First-principles data

Task: estimate the r2SCAN result for orthorhombic CaOsO4 (Cmcm).
Answer: ΔH_f -1.90 eV/atom

Task: estimate the r²SCAN+rVV10 result for C12H8CuMo3N4O11 (P-1).
Answer: ΔH_f -0.69 eV/atom